First-principles data

Within Stillinger-Weber (force field), CdHg4Te5 (I-4m2) is found to have an elastic tensor component C<sub>44</sub> of 18.58 GPa, a Poisson's ratio (Voigt–Reuss–Hill average) of 0.338, a longitudinal acoustic velocity (polycrystalline average) of 2.871 km s⁻¹, a transverse sound velocity v<sub>t</sub> of the polycrystalline aggregate of 1.422 km s⁻¹ and a Debye temperature from elastic constants of 147.0 K.